Calculated properties

hafnium nitride [Fm3̄m, no. 225], Mnᵢ migration
functional: PBEsol on r2SCAN geometries
remark: not checked against measurements
migration energy for three-dimensional diffusion: 0.69 eV
formation energy of the highest transition state for Mn migration, referenced to bulk Mn: 8.05 eV

TaSi2 [P6222], interstitial Ta
functional: DFT-r2SCAN
remark: this method missed its lab check on diffusion in compounds; a lower path may exist
migration barrier perpendicular to the c axis: 0.98 eV
activation enthalpy of diffusion perpendicular to c, ΔH_f + ΔH_m, at stoichiometry and 300 °C: 7.92 eV
c-axis migration barrier: 0.91 eV
activation energy for diffusion along c (formation + migration), stoichiometric crystal at 300 °C: 7.84 eV

vacancy left by removing one Si atom from the Si-terminated (211) surface of CuAl₂-type Ta₂Si, unreconstructed surface
functional: DFT-PBEsol
remark: the same calculation in r2SCAN missed its lab check on pure metals' adatoms; its lowest form is Ta vacancy plus Ta on Si's site; another, rearranged cut of this plane is lower; this ideal face wouldn't be stable in equilibrium
migration energy along [1̄11]: 2.64 eV
total activation energy of diffusion (E_form + E_mig) in the [1̄11] direction, stoichiometric crystal at 300 °C: 3.77 eV
transition-state energy above the lowest-lying metastable state on the migration path along [1̄11]: 2.19 eV

Al₃Ni₂ [P3̄m1, no. 164], Ni interstitial
functional: DFT-PBEsol
remark: the same calculation in r2SCAN missed its lab check on diffusion in compounds
migration barrier perpendicular to the c axis: 2.48 eV
activation enthalpy of diffusion perpendicular to c, ΔH_f + ΔH_m, at stoichiometry and 300 °C: 3.01 eV

diffusion of the Ti self-interstitial along the (101) twin boundary in C54 TiSi2, lattice parameters labelled so that a < b < c
functional: DFT-r2SCAN
remark: not checked against measurements; may depend on the cell's width
migration energy along [1̄01]: 0.97 eV

niobium nitride [P6̄m2, no. 187], Cuᵢ migration
functional: PBEsol on r2SCAN geometries
remark: not checked against measurements
migration energy in the (001) plane: 4.01 eV
E_m (3D), upper bound: 4.49 eV
formation energy of the highest transition state for Cu migration, referenced to bulk Cu: 10.92 eV

AlSc [Pm3̄m, no. 221], Al vacancy defect
functional: DFT-PBEsol
remark: the same calculation in r2SCAN missed its lab check on diffusion in compounds
E_mig: 1.99 eV
diffusion activation energy Q, E_f + E_m, stoichiometric composition at 300 °C: 3.08 eV

molybdenum [Im3̄m, no. 229], vacancy-assisted Rh migration, Mo-site substitutional–vacancy pair, vacancy also on the Mo site
functional: RPBE on r2SCAN geometries
remark: not checked against measurements
migration energy for three-dimensional diffusion: 1.16 eV
maximum saddle-point energy of the dopant-moving jumps, with the lowest dopant–vacancy pair as zero: 0.78 eV
solute–vacancy binding energy (positive = attractive): 0.50 eV

HfSi [Pnma], Hf vacancy
functional: DFT-PBEsol
remark: the same calculation in r2SCAN missed its lab check on diffusion in compounds; a lower path may exist
energy barrier for migration in the a direction, E_m: 4.08 eV
E_a for diffusion ∥ a, including the formation energy, stoichiometric material at 300 °C: 6.43 eV
c-axis migration barrier: 4.08 eV
activation energy for diffusion along c (formation + migration), stoichiometric crystal at 300 °C: 6.43 eV

tungsten [Pm3̄n, no. 223], Coᵢ migration
functional: RPBE on r2SCAN geometries
remark: not checked against measurements; activation energies built on it missed their lab check
migration energy for three-dimensional diffusion: 0.55 eV

diffusion of the Al vacancy along the coincidence interface of Al3Sc(111) with two sheets of graphene, matched at 3:16 surface cells, rotated by 30°, graphene strained by 1.8% and 1.8%
functional: RPBE+D4
remark: the same calculation in r2SCAN missed its lab check; an idealized interface
migration energy along [101̄]: 1.30 eV
migration energy along [1̄21̄]: 1.30 eV
migration barrier along the easiest direction, referenced to bulk: 0.29 eV
migration barrier in the easiest direction minus the bulk's, plus the segregation energy: -0.19 eV

Si adatom on the Si-terminated (110) surface of B20 RhSi, ideal bulk truncation, energetically most favorable termination
functional: RPBE
remark: the same calculation in r2SCAN missed its lab check on pure metals' adatoms
migration energy along [001]: 0.71 eV
total activation energy of diffusion (E_form + E_mig) in the [001] direction, stoichiometric crystal at 300 °C: 1.36 eV
energy barrier to migration at right angles to [001]: 0.82 eV
activation energy Q for diffusion transverse to [001], formation plus migration, at exact stoichiometry and 300 °C: 1.47 eV

rhenium [P6₃/mmc, no. 194], vacancy-assisted Ag migration, Re-site substitutional–vacancy pair, vacancy also on the Re site
functional: RPBE on r2SCAN geometries
remark: not checked against measurements
migration energy in the (001) plane: 1.71 eV
E_m (3D), upper bound: 1.95 eV
maximum saddle-point energy of the dopant-moving jumps, with the lowest dopant–vacancy pair as zero: 1.33 eV
solute–vacancy binding energy (positive = attractive): 0.25 eV

Zr adatom on CuAl₂-structured Zr₂Si(211) with mixed Si–Zr termination, ideal bulk truncation, energetically most favorable termination
functional: DFT-PBEsol
remark: the same calculation in r2SCAN missed its lab check on pure metals' adatoms; uses lower magnetic states in which it wasn't relaxed; this ideal face wouldn't be stable in equilibrium
migration energy along [1̄11]: 1.29 eV
total activation energy of diffusion (E_form + E_mig) in the [1̄11] direction, stoichiometric crystal at 300 °C: 2.28 eV

diffusion of the Al vacancy along the Σ5 (210)[001] symmetric tilt grain boundary in CsCl-type NiAl
functional: DFT-r2SCAN
remark: not checked against measurements
migration energy along [001]: 0.87 eV
migration energy along [12̄0]: 1.71 eV
migration barrier along the easiest direction, referenced to bulk: -1.12 eV
migration barrier in the easiest direction minus the bulk's, plus the segregation energy: -1.48 eV

HfO2 [Pca21], Ni migration by the interstitial mechanism, path: the lowest for long-range travel along one line, charge 0
functional: DFT-PBEsol
remark: not checked against measurements
E_mig: 1.01 eV
ΔV_m (> 0 if the migration barrier rises under compression): 2.8 Å^3
strain derivative of the migration barrier for biaxial strain in the (001) plane (tensile positive): -76 meV/%
slope of the hopping barrier versus tensile strain for uniaxial loading along [100]: -63 meV/%

diffusion of the Si self-interstitial in bulk tetragonal MoSi2
functional: DFT-PBEsol
remark: the same calculation in r2SCAN missed its lab check
E_mig: 0.41 eV

alpha-quartz silica [P3₂21, no. 154], Liᵢ migration, path: the lowest for long-range travel along one line, charge +1
functional: DFT-r2SCAN
remark: not checked against measurements
E_mig: 0.13 eV
ΔV_m (> 0 if the migration barrier rises under compression): -0.3 Å^3
strain derivative of the migration barrier for biaxial strain in the (001) plane (tensile positive): -5 meV/%
lower limit over orientations of the slope of hopping barrier versus tensile strain, uniaxial loading along [100]: -10 meV/%
max. dE_m/dε over orientations (uniaxial stress ∥ [100], tensile ε > 0): 14 meV/%

diffusion of the Si vacancy along the coincidence interface of tetragonal MoSi2(110) with TiN(001), domain-matched at 6:12 surface unit cells, 1.7° twist, TiN carrying strains of 2.7% and -3.8%
functional: RPBE
remark: the same calculation in r2SCAN missed its lab check; an idealized interface
migration energy along [1̄11]: 0.64 eV
in-plane migration barrier perpendicular to [1̄11]: 0.64 eV
migration barrier along the easiest direction, referenced to bulk: 0.11 eV
migration barrier in the easiest direction minus the bulk's, plus the segregation energy: -1.62 eV

Al₂Ti [Cmmm, no. 65], Al vacancy defect, cell chosen so that a < b
functional: RPBE
remark: the same calculation in r2SCAN missed its lab check on diffusion in compounds
energy barrier for migration in the a direction, E_m: 0.98 eV
E_a for diffusion ∥ a, including the formation energy, stoichiometric material at 300 °C: 2.57 eV
migration barrier along b: 1.49 eV
activation energy for diffusion along b (formation + migration), stoichiometric crystal at 300 °C: 3.08 eV
c-axis migration barrier: 0.98 eV
activation energy for diffusion along c (formation + migration), stoichiometric crystal at 300 °C: 2.57 eV

diffusion of the Ni self-interstitial in bulk MnP-type NiSi
functional: DFT-PBEsol
remark: not checked against measurements; a path might leave an antisite behind
E_mig: 2.02 eV

calcium monosilicide [Cmcm, no. 63], V_Ca–V_Si complex
functional: DFT-PBEsol
remark: the same calculation in r2SCAN missed its lab check on diffusion in compounds; a lower path may exist
energy barrier for migration in the a direction, E_m: 2.00 eV
E_a for diffusion ∥ a, including the formation energy, stoichiometric material at 300 °C: 4.51 eV
migration barrier along b: 2.39 eV
activation energy for diffusion along b (formation + migration), stoichiometric crystal at 300 °C: 4.90 eV

dimolybdenum nitride [I4₁/amd, no. 141], vacancy-assisted Ta migration, Mo-site substitutional–vacancy pair, vacancy also on the Mo site
functional: optB86b-vdW on r2SCAN geometries
remark: not checked against measurements; the host's order may not be its lowest; the perfect host can distort, which makes this less sure; a lower path may be missing; activation energies built on it missed their lab check
migration energy along [100]: 2.63 eV
maximum saddle-point energy of the dopant-moving jumps, with the lowest dopant–vacancy pair as zero: 1.88 eV

tantalum carbide [Fm3̄m, no. 225], Wᵢ migration
functional: DFT-r2SCAN
remark: not checked against measurements
migration energy for three-dimensional diffusion: 0.56 eV
formation energy of the highest transition state for W migration, referenced to bulk W: 12.19 eV

single Cu vacancy on CuAl(100) (C2/m phase, Al/Cu termination), lowest-energy termination of the ideal cut, indices refer to the β = 125° cell
functional: RPBE
remark: the same calculation in r2SCAN missed its lab check on pure metals' adatoms; a lower path may exist; this ideal face wouldn't be stable in equilibrium
energy barrier to migration at right angles to [01̄0]: 1.42 eV

Nb [Im-3m], Nb migration by the vacancy mechanism, self-diffusion
functional: RPBE on r2SCAN geometries
remark: not checked against measurements
migration energy for three-dimensional diffusion: 0.54 eV

wurtzite AlN [P63mc], Au migration by the interstitial mechanism, path: the lowest for long-range travel within one plane, charge -1
functional: DFT-HSE06
remark: not checked against measurements
E_mig: 0.48 eV

CNTi₂ [I4₁/amd, no. 141], Alᵢ migration, alloy with ordered site occupancies
functional: optB86b-vdW on r2SCAN geometries
remark: not checked against measurements
migration energy along [100]: 1.29 eV
migration energy for three-dimensional diffusion: 2.11 eV
formation energy of the highest transition state for Al migration, referenced to bulk Al: 8.59 eV

4H-silicon carbide, Kᵢ migration, path: the lowest for long-range travel within one plane, charge +1
functional: DFT-HSE06
remark: depends on the cell's size; not checked against measurements
E_mig: 1.90 eV
ΔV_m (> 0 if the migration barrier rises under compression): 0.4 Å^3
strain derivative of the migration barrier for biaxial strain in the (001) plane (tensile positive): 115 meV/%
lower limit over orientations of the slope of hopping barrier versus tensile strain, uniaxial loading along [100]: 40 meV/%
max. dE_m/dε over orientations (uniaxial stress ∥ [100], tensile ε > 0): 48 meV/%

ruthenium aluminide [Pm3̄m, no. 221], vacancy-assisted Zn migration, Al-site substitutional–vacancy pair, vacancy also on the Al site
functional: RPBE on r2SCAN geometries
remark: not checked against measurements; a structure wasn't relaxed in its final electronic state; an upper bound; activation energies built on it missed their lab check
migration energy for three-dimensional diffusion: 3.04 eV
maximum saddle-point energy of the dopant-moving jumps, with the lowest dopant–vacancy pair as zero: 2.95 eV

diffusion of the Al vacancy along the coincidence interface of RuAl(110) with Ta-terminated WC-type TaN(0001), matched at 6:10 surface cells, rotated by 24.7°, TaN strained by 1.6% and -0.5%
functional: RPBE
remark: the same calculation in r2SCAN missed its lab check; an idealized interface
migration energy along [001]: 2.73 eV
migration energy along [11̄0]: 2.73 eV

carbon [Fd3̄m, no. 227], Naᵢ migration, path: the lowest for long-range travel, charge +1
functional: DFT-HSE06
E_mig: 2.16 eV